First-principles data

harmonic transition-state theory on optB88-vdW//rev-vdW-DF2 run on reaction NiCp(NO)* → Ni(Cp)* + NO* on Ni/Si-terminated NiSi(111) (remark: the same calculation in rev-vdW-DF2 missed its lab check on barriers) finished: base-10 logarithm of the forward reaction rate constant in s⁻¹ at 200 °C = 9.8, base-10 logarithm of the forward reaction rate constant in s⁻¹ at 300 °C = 10.3, base-10 logarithm of the forward reaction rate constant in s⁻¹ at 400 °C = 10.7, log10 k_b (s⁻¹ per site, unit coverages) at 300 °C = 2.3, log10 of the reactive uptake coefficient per gas-surface collision at T = 300 °C = 0.0
r²SCAN+rVV10 run on bare (110) face of molybdenum, MoO2Cl2 adsorbed on a full inhibitor layer of butylphosphonic acid (bound by BuPO3H2 → PC4H10O3* + ½ H2; 5.9 per nm²), simulation cell cross-section 1.54 nm² (remark: the adsorbed precursor is ionized, so this holds only at about one per cell) finished: closest Mo···C contact, Mo of the molecule to C of an inhibitor = 3.59 Å, Mo height of the precursor above the pristine layer's top heavy atom = 2.9 Å, total Bader charge of the adsorbed molecule = -0.41 e
r²SCAN+rVV10//rev-vdW-DF2 run on CH3C(C)NCHCHN adsorbed on Al/Ni-terminated NiAl(110) (remark: the same calculation in rev-vdW-DF2 missed its lab check) finished: energy of formation from CH4(g), NH3(g) and H2(g) = 6.85 eV
a mean-field microkinetic model on rev-vdW-DF2 (worse than guessing on published processes) run on PtSi growth on Si-terminated PtSi(011) (unit cell with b < a < c) by thermal ALD with PtCl2(CO)2, SiCl4 and H2 dosed in that order, doses: 10 Pa for 2 s then 100 Pa for 10 s then 100 Pa for 10 s, with 5 s purges (remark: this model missed its lab check; growth from the precursor alone may be false; the model has no sink for the precursor's carbon, so any that stays limits growth; some by-products' volatility is assumed; saturation is unsure, as dense layers rebuild the surface; self-limited growth, off the film's composition; not yet steady) finished: net Pt loading per cycle at T = 300 °C = 0.21 atoms/nm², net Si loading per cycle at T = 300 °C = 0.036 atoms/nm², net Pt loading per cycle at T = 400 °C = 0.20 atoms/nm², net Si loading per cycle at T = 400 °C = 0.00 atoms/nm²
r²SCAN+rVV10 run on α-cristobalite SiO2(101) with a single-silanol density of 4.9 nm⁻², band of the Hf-O stretch of OH bonded to Hf (one mode per cell) at the reacting site before the step Hf-O-H* + SiH3(NiPr2) → Hf-O-SiH3* + HNiPr2 (earlier: HfCl4 binds at O-H and loses Cl as HCl, then H2O replaces the grafted group's Cl with OH, releasing HCl (three times)), supercell cross-section 1.6 nm² (remark: such values missed their lab check in r2SCAN+rVV10; less sure, as it couples to atoms that were held) finished: harmonic vibrational wavenumber ν̃ = 702 1/cm, harmonic wavenumber after deuteration (H → D) = 678 1/cm
DD-PBE0 on HSE06 geometries run on Si, defect pair of an interstitial Fe atom and a B substitutional, charge +1, spin 2, about Cs symmetry, nucleus: Si with 1 B at 2.14 Å, 3 Si at 2.37 to 2.45 Å and 1 Fe at 2.64 Å, 2.64 Å from the atom with the most spin (remark: the isotropic part lacks core polarization) finished: ²⁹Si isotropic hyperfine coupling constant = -4.22 MHz, ²⁹Si dipolar hyperfine coupling T (A∥ = a_iso + 2T) = -0.66 MHz
r2SCAN meta-GGA run on HfZrO4 [Pc], In migration by the interstitial mechanism, an ordered alloy, path: the lowest for long-range travel along one line, charge +3 (remark: depends on the cell's size; a rival form or path lies close; not checked against measurements) finished: migration barrier at a hydrostatic volumetric strain of -1.5% = 2.286 eV, migration barrier at a hydrostatic volumetric strain of +1.5% = 2.290 eV, migration barrier E_m (ε_biaxial = +2%, (001) plane) = 2.292 eV, E_m under [100] uniaxial stress at -1% strain = 2.291 eV, E_m under [100] uniaxial stress at +1% strain = 2.272 eV
harmonic transition-state theory on optB88-vdW//rev-vdW-DF2 run on splitting of CH2CHN(CH2)CH2* into CH2CHNCH2* and CH2* on the NiSi2(111) surface with silicon as the outermost layer (remark: the same calculation in rev-vdW-DF2 missed its lab check on barriers) finished: base-10 logarithm of the forward reaction rate constant in s⁻¹ at 200 °C = 0.2, base-10 logarithm of the forward reaction rate constant in s⁻¹ at 300 °C = 2.6, base-10 logarithm of the forward reaction rate constant in s⁻¹ at 400 °C = 4.3, log10 k_b (s⁻¹ per site, unit coverages) at 300 °C = 5.5
r2SCAN meta-GGA run on non-crystalline In–Ga–Zn oxide with [In]:[Ga]:[Zn] = 3:1:1, In atom (bonded to 6 O; 2.89 Å from the defect) at interstitial H (charge +1; as a hydroxyl; nearest metals In at 2.4 Å, In at 2.8 Å, Zn at 2.8 Å, In at 2.8 Å and In at 2.9 Å) (remark: such values missed their lab check, which had only other elements; a learned potential made the glass) finished: indium-115 quadrupolar coupling C_Q = 164 MHz, EFG tensor asymmetry = 0.70
HSE06-D3(BJ)//r²SCAN+rVV10 run on otherwise hydrogen-covered 4H-SiC(11-20), reaction SiHCl(g) → SiHCl* (addition to dangling bonds; one Si atom bonds to the bare site) at a bare Si atom, H adsorbed on a neighbouring C atom, 1.07 nm² slab cell (remark: not checked against measurements) finished: reaction energy with the separated reactants as the zero of energy, to the product = -2.60 eV
r2SCAN meta-GGA run on O vacancy in a stack of monoclinic HfO2(010) sandwiched between Pt(111) electrodes, 2.1 Å from the outermost atomic plane of the electrode at interface 2, coordinated by 3 Hf and 1 Pt, 9.4×10¹³ cm⁻² (remark: one site in one model; not checked against measurements) finished: ΔE_f at the gate-electrode Fermi level, O2 molecules as reference = 2.75 eV, energy to transfer this site's O into an inner interstitial site of the electrode (negative if energetically favourable) = 3.84 eV, relocation energy of oxygen from this site to the nearest interface (negative if favorable) = 0.02 eV
r²SCAN+rVV10 run on GaMe3 adsorbed on amorphous InGaZnO4 with 6.9 OH per nm², coverage 0.86 per nm², reacted: split into GaC2H6 (on O) and CH3 (on Ga), 1 Ga-C bond opened (remark: not checked against measurements; one small patch, and a learned potential made the glass; the surface is metastable, as it has a lower form; other products may be lower) finished: reactive adsorption energy E_ads vs. gas-phase adsorbate (more negative = stronger binding) = -1.98 eV
LC-ωPBE-D3(BJ)/SMD//B3LYP-D4 run on water attack on cluster-modeled InN (InCl2(H2O)-NH2) with In-N bond rupture in aqueous solution, 3 extra explicit H2O, pure water, hydrolysis reaction (remark: this method missed its lab check; includes the metal's uptake of water; the metal may hold too few waters) finished: ΔG_RC relative to isolated reactants (T = 25 °C) = -4.4 kJ/mol, free energy barrier to In–N bond breaking measured from the isolated reactants at 25 °C = 51.3 kJ/mol, Gibbs energy ΔG of the post-reactive complex relative to the reactants at infinite separation (25 °C) = 15.4 kJ/mol
r²SCAN+rVV10 with HSE06 band edges run on Te1 Zn1, interstitial Ta atom (remark: a lower state may be missing; a charge may not be stable) finished: lowest stable charge state = -1 e
rev-vdW-DF2 run on clean Cu2O(111), ordered monolayer of the carboxylic acid C11H5F17O2 (R-COOH → RCOO* + H*, R = 1H,1H,2H,2H-perfluorodecyl, H* on a surface anion), 1-molecule cell, 3.23 molecules/nm² (remark: this kind of calculation missed its lab check; such changes were mostly too negative; a non-stoichiometric surface may be more stable; includes a rearrangement of the surface) finished: WF shift vs. uncoated substrate (flat-band vacuum-level step) = 0.53 eV
r²SCAN+rVV10 run on S/Ru(0001) with 5.3 S atoms nm⁻² adsorbed on the originally clean surface, 0.76 nm^2 surface supercell (remark: from a provisional projection) finished: average S-Ru ICOHP for added S at an fcc hollow site bonded to 3 Ru = -3.18 eV, average ICOBI(S–Ru) (added S at fcc site, bound to 3 Ru) = 0.55